PBE0-D3(BJ)/SMD//B3LYP-D4 with no outer waters predicts that the aqueous conversion of [Pb(NH3)(H2O)5]²⁺ (distorted pentagonal pyramidal, singlet) to [Pb(NH3)(H2O)4]²⁺ (square pyramidal, singlet) (balanced by liquid water) (remark: not checked against measurements) has a standard-state Gibbs free energy change (25 °C) of -5.4 kJ/mol.
r2SCAN-D4/SMD//B3LYP-D4 with no outer waters gives the aqueous conversion of [HfF(OH)4(H2O)]⁻ (octahedral, singlet) to [HfF(OH)4(H2O)2]⁻ (pentagonal bipyramidal, singlet) (balanced by liquid water) (remark: not checked against measurements) a standard-state Gibbs free energy change (25 °C) of 29.2 kJ/mol.
r2SCAN-D4/SMD//B3LYP-D4 with no outer waters gives the aqueous conversion of [Cu(C3H4N2)2]⁺ (linear, singlet, ligand bound by 2 ring N, protonated at ring N ×2) to [Cu(C3H4N2)2(H2O)]⁺ (T-shaped, singlet, ligand bound by 2 ring N, protonated at ring N ×2) (balanced by liquid water; ligand, in any protonation state: imidazole) (remark: not checked against measurements) a standard-state Gibbs free energy change (25 °C) of 7.4 kJ/mol.
ωB97M-V/SMD//B3LYP-D4 with no outer waters predicts that the aqueous conversion of [Hf(HPO4)(OH)2(H2O)3] (pentagonal bipyramidal, singlet, ligand bound by 2 phosphoryl O, protonated at phosphoryl O) to [Hf(H2PO4)(OH)3(H2O)2] (octahedral, singlet, ligand bound by 1 phosphoryl O, protonated at phosphoryl O ×2) (balanced by liquid water; ligand, in any protonation state: phosphate) (remark: not checked against measurements) has a standard-state Gibbs free energy change (25 °C) of 1.1 kJ/mol.
ωB97M-V/SMD//B3LYP-D4 with 12 explicit outer waters and a learned potential's vibrations gives the aqueous conversion of [Si(H2SiO4)(H3SiO4)(OH)2]⁻ (tetrahedral, singlet, ligand bound by 2 O, protonated at O ×5) to [SiO(H3SiO4)2(OH)]⁻ (tetrahedral, singlet, ligand bound by 2 O, protonated at O ×6) (balanced by liquid water; ligand, in any protonation state: silicate) (remark: not checked against measurements; unsure by about 10 kJ/mol) a standard-state Gibbs free energy change (25 °C) of 25.0 kJ/mol.
PBE0-D3(BJ)/SMD//B3LYP-D4 with no outer waters predicts that the aqueous conversion of [AsO2(HO2)2]⁻ (distorted tetrahedral, singlet, ligand bound by 2 O, protonated at O ×2) to [As(HO2)2(OH)4]⁻ (octahedral, singlet, ligand bound by 2 O, protonated at O ×2) (balanced by liquid water; ligand, in any protonation state: peroxide) (remark: not checked against measurements) has a standard-state Gibbs free energy change (25 °C) of 12.1 kJ/mol.
ωB97M-V/SMD//B3LYP-D4 with 12 explicit outer waters and a learned potential's vibrations predicts that the aqueous conversion of [Pb(C3H4N2)(H2O)5]²⁺ (pentagonal pyramidal, singlet, ligand bound by 1 ring N, protonated at ring N) to [Pb(C3H4N2)(H2O)4]²⁺ (square pyramidal, singlet, ligand bound by 1 ring N, protonated at ring N) (balanced by liquid water; ligand, in any protonation state: pyrazole) (remark: not checked against measurements; unsure by about 10 kJ/mol) has a standard-state Gibbs free energy change (25 °C) of 12.0 kJ/mol.
LC-ωPBE-D3(BJ)/SMD//B3LYP-D4 with no outer waters predicts that the aqueous conversion of [InF3(H2O)4] (pentagonal bipyramidal, singlet) to [InF3(H2O)2] (trigonal bipyramidal, singlet) (balanced by liquid water) (remark: not checked against measurements) has a standard-state Gibbs free energy change (25 °C) of -12.0 kJ/mol.
PBE0-D3(BJ)/SMD//B3LYP-D4 with no outer waters gives the aqueous conversion of [Co(NH3)3(H2O)3]²⁺ (octahedral, quartet) to [Co(NH3)3(H2O)2]²⁺ (trigonal bipyramidal, quartet) (balanced by liquid water) (remark: not checked against measurements) a standard-state Gibbs free energy change (25 °C) of 2.9 kJ/mol.
PBE0-D3(BJ)/SMD//B3LYP-D4 with no outer waters gives the aqueous conversion of [Ga(C3H10N2)(H2O)4]³⁺ (octahedral, singlet, ligand bound by 2 amine N) to [Ga(C3H11N2)(OH)(H2O)4]³⁺ (octahedral, singlet, ligand bound by 1 amine N, protonated at amine N) (balanced by liquid water; ligand, in any protonation state: 1,3-diaminopropane) (remark: not checked against measurements) a standard-state Gibbs free energy change (25 °C) of 7.4 kJ/mol.
r2SCAN-D4/SMD//B3LYP-D4 with no outer waters predicts that the aqueous conversion of [Cu(C2H7NO)(H2O)4]²⁺ (octahedral, doublet, ligand bound by 1 alcohol OH and 1 amine N, protonated at coordinated alcohol O) to [Cu(C2H7NO)(H2O)4]²⁺ (square pyramidal, doublet, ligand bound by 1 amine N, protonated at alcohol O) (ligand, in any protonation state: ethanolamine) (remark: not checked against measurements) has a standard-state Gibbs free energy change (25 °C) of 25.3 kJ/mol.
LC-ωPBE-D3(BJ)/SMD//B3LYP-D4 with no outer waters gives the aqueous conversion of [Y(HO2)2(OH)(H2O)3] (distorted dodecahedral, singlet, ligand bound by 2 O and 2 OH, protonated at coordinated O ×2) to [Y(HO2)2(OH)(H2O)5] (capped square antiprismatic, singlet, ligand bound by 2 O and 1 OH, protonated at O and coordinated O) (balanced by liquid water; ligand, in any protonation state: peroxide) (remark: not checked against measurements) a standard-state Gibbs free energy change (25 °C) of 32.5 kJ/mol.
ωB97M-V/SMD//B3LYP-D4 with 12 explicit outer waters and a learned potential's vibrations predicts that the aqueous conversion of [BiCl3(H2O)3] (octahedral, singlet) to [BiCl3(H2O)5] (square antiprismatic, singlet) (balanced by liquid water) (remark: not checked against measurements; unsure by about 10 kJ/mol) has a standard-state Gibbs free energy change (25 °C) of 17.0 kJ/mol.
PBE0-D3(BJ)/SMD//B3LYP-D4 with no outer waters gives the aqueous conversion of [RuF4(H2O)2]⁻ (octahedral, doublet) to [RuF4]⁻ (square planar, quartet) (balanced by liquid water) (remark: not checked against measurements) a standard-state Gibbs free energy change (25 °C) of 0.5 kJ/mol.
r2SCAN-D4/SMD//B3LYP-D4 with no outer waters gives the aqueous conversion of [Si(H2SiO4)(OH)3]⁻ (tetrahedral, singlet, ligand bound by 1 O, protonated at O ×2) to [Si(H3SiO4)(OH)4]⁻ (trigonal bipyramidal, singlet, ligand bound by 1 O, protonated at O ×3) (balanced by liquid water; ligand, in any protonation state: silicate) (remark: not checked against measurements) a standard-state Gibbs free energy change (25 °C) of 15.0 kJ/mol.
ωB97M-V/SMD//B3LYP-D4 with no outer waters predicts that the aqueous conversion of [MoCl2(OH)3(H2O)]⁻ (distorted octahedral, triplet) to [MoOCl2(OH)(H2O)]⁻ (trigonal bipyramidal, singlet) (balanced by liquid water) (remark: not checked against measurements) has a standard-state Gibbs free energy change (25 °C) of 18.3 kJ/mol.
PBE0-D3(BJ)/SMD//B3LYP-D4 with no outer waters gives the aqueous conversion of [Zn(C3H10N2)(H2O)4]²⁺ (octahedral, singlet, ligand bound by 2 amine N) to [Zn(C3H10N2)(H2O)2]²⁺ (tetrahedral, singlet, ligand bound by 2 amine N) (balanced by liquid water; ligand, in any protonation state: 1,3-diaminopropane) (remark: not checked against measurements) a standard-state Gibbs free energy change (25 °C) of -0.2 kJ/mol.
ωB97M-V/SMD//B3LYP-D4 with no outer waters predicts that the aqueous conversion of [In(C3H4N2)(OH)(H2O)4]²⁺ (octahedral, singlet, ligand bound by 1 ring N, protonated at ring N) to [In(C3H4N2)(OH)(H2O)5]²⁺ (pentagonal bipyramidal, singlet, ligand bound by 1 ring N, protonated at ring N) (balanced by liquid water; ligand, in any protonation state: imidazole) (remark: not checked against measurements) has a standard-state Gibbs free energy change (25 °C) of 14.3 kJ/mol.
LC-ωPBE-D3(BJ)/SMD//B3LYP-D4 with no outer waters gives the aqueous conversion of [Fe(C2H3O2)(OH)(H2O)4]⁺ (octahedral, sextet, ligand bound by 1 carboxyl O) to [Fe(C2H3O2)(OH)(H2O)3]⁺ (octahedral, sextet, ligand bound by 2 carboxyl O) (balanced by liquid water; ligand, in any protonation state: acetate) (remark: not checked against measurements) a standard-state Gibbs free energy change (25 °C) of -5.4 kJ/mol.
PBE0-D3(BJ)/SMD//B3LYP-D4 with no outer waters predicts that the aqueous conversion of [Co(C2H7O7P2)(H2O)4]⁺ (octahedral, quartet, ligand bound by 2 phosphoryl O, protonated at alcohol O and phosphoryl O ×3) to [Co(C2H7O7P2)(H2O)5]⁺ (octahedral, quartet, ligand bound by 1 phosphoryl O, protonated at alcohol O and phosphoryl O ×3) (balanced by liquid water; ligand, in any protonation state: 1-hydroxyethane-1,1-diphosphonate) (remark: not checked against measurements) has a standard-state Gibbs free energy change (25 °C) of 0.5 kJ/mol.
ωB97M-V/SMD//B3LYP-D4 with no outer waters gives the aqueous conversion of [MoO(OH)3(H2O)] (distorted trigonal bipyramidal, doublet) to [MoO(OH)3(H2O)2] (octahedral, doublet) (balanced by liquid water) (remark: not checked against measurements) a standard-state Gibbs free energy change (25 °C) of 12.3 kJ/mol.
ωB97M-V/SMD//B3LYP-D4 with 12 explicit outer waters and a learned potential's vibrations predicts that the aqueous conversion of [In(NH3)3(H2O)3]³⁺ (octahedral, singlet) to [In(NH3)3(H2O)4]³⁺ (pentagonal bipyramidal, singlet) (balanced by liquid water) (remark: not checked against measurements; unsure by about 10 kJ/mol) has a standard-state Gibbs free energy change (25 °C) of 3.0 kJ/mol.
ωB97M-V/SMD//B3LYP-D4 with no outer waters gives the aqueous conversion of [Y(C6H4O2)(H2O)7]⁺ (capped square antiprismatic, singlet, ligand bound by 2 phenolic O) to [Y(C6H4O2)(H2O)6]⁺ (dodecahedral, singlet, ligand bound by 2 phenolic O) (balanced by liquid water; ligand, in any protonation state: catecholate) (remark: not checked against measurements) a standard-state Gibbs free energy change (25 °C) of -19.9 kJ/mol.
PBE0-D3(BJ)/SMD//B3LYP-D4 with no outer waters predicts that the aqueous conversion of [Mg(OH)2(H2O)4] (distorted octahedral, singlet) to [Mg(OH)2(H2O)2] (tetrahedral, singlet) (balanced by liquid water) (remark: not checked against measurements) has a standard-state Gibbs free energy change (25 °C) of -15.9 kJ/mol.
ωB97M-V/SMD//B3LYP-D4 with no outer waters gives the aqueous conversion of [PbCl(OH)(H2O)2] (seesaw, singlet) to [PbCl(OH)] (bent, singlet) (balanced by liquid water) (remark: not checked against measurements) a standard-state Gibbs free energy change (25 °C) of -0.9 kJ/mol.
ωB97M-V/SMD//B3LYP-D4 with 12 explicit outer waters and a learned potential's vibrations gives the aqueous conversion of [NiF3(OH)(H2O)2]²⁻ (octahedral, triplet) to [NiF3(OH)(H2O)]²⁻ (square pyramidal, triplet) (balanced by liquid water) (remark: not checked against measurements; unsure by about 10 kJ/mol; a species may have a lower form) a standard-state Gibbs free energy change (25 °C) of 36.0 kJ/mol.
r2SCAN-D4/SMD//B3LYP-D4 with no outer waters gives the aqueous conversion of [Pb(NH3)2(H2O)2]²⁺ (distorted seesaw, singlet) to [Pb(NH3)2(H2O)]²⁺ (trigonal pyramidal, singlet) (balanced by liquid water) (remark: not checked against measurements) a standard-state Gibbs free energy change (25 °C) of 5.0 kJ/mol.
ωB97M-V/SMD//B3LYP-D4 with no outer waters predicts that the aqueous conversion of [In(C6H12NO4)(H2O)3]²⁺ (capped octahedral, singlet, ligand bound by 2 alcohol OH, 1 amine N and 1 carboxyl O, protonated at coordinated alcohol O ×2) to [In(C6H12NO4)(H2O)2]²⁺ (octahedral, singlet, ligand bound by 2 alcohol OH, 1 amine N and 1 carboxyl O, protonated at coordinated alcohol O ×2) (balanced by liquid water; ligand, in any protonation state: bicinate) (remark: not checked against measurements) has a standard-state Gibbs free energy change (25 °C) of 14.7 kJ/mol.
PBE0-D3(BJ)/SMD//B3LYP-D4 with no outer waters gives the aqueous conversion of [Ce(C2H3O2)(H2O)7]²⁺ (tricapped trigonal prismatic, doublet, ligand bound by 2 carboxyl O) to [Ce(C2H3O2)(H2O)7]²⁺ (dodecahedral, doublet, ligand bound by 1 carboxyl O) (ligand, in any protonation state: acetate) (remark: not checked against measurements) a standard-state Gibbs free energy change (25 °C) of -3.6 kJ/mol.
ωB97M-V/SMD//B3LYP-D4 with no outer waters gives the aqueous conversion of [Ru(C6H5O7)(OH)(H2O)2]⁻ (octahedral, doublet, ligand bound by 1 alcohol O and 2 carboxyl O, protonated at carboxyl O) to [Ru(C6H4O7)(H2O)3]⁻ (octahedral, doublet, ligand bound by 1 alcohol O and 2 carboxyl O) (balanced by liquid water; ligand, in any protonation state: citrate) (remark: not checked against measurements) a standard-state Gibbs free energy change (25 °C) of 15.5 kJ/mol.
LC-ωPBE-D3(BJ)/SMD//B3LYP-D4 with no outer waters gives the aqueous conversion of [Cr(C2H4O7P2)(H2O)4]⁻ (octahedral, quartet, ligand bound by 2 phosphoryl O, protonated at alcohol O) to [Cr(C2H4O7P2)(H2O)3]⁻ (octahedral, quartet, ligand bound by 1 alcohol O and 2 phosphoryl O, protonated at phosphoryl O) (balanced by liquid water; ligand, in any protonation state: 1-hydroxyethane-1,1-diphosphonate) (remark: not checked against measurements) a standard-state Gibbs free energy change (25 °C) of 1.8 kJ/mol.
ωB97M-V/SMD//B3LYP-D4 with 12 explicit outer waters and a learned potential's vibrations predicts that the aqueous conversion of [VO2(C2H3O2)(OH)]⁻ (tetrahedral, singlet, ligand bound by 1 carboxyl O) to [VO2(C2H3O2)(OH)]⁻ (trigonal bipyramidal, singlet, ligand bound by 2 carboxyl O) (ligand, in any protonation state: acetate) (remark: not checked against measurements; unsure by about 10 kJ/mol) has a standard-state Gibbs free energy change (25 °C) of 12.0 kJ/mol.